Computed values

r2SCAN+D4 gives C12N2Br2F8 (P21/c) a net spin moment of 0.00 μB/atom.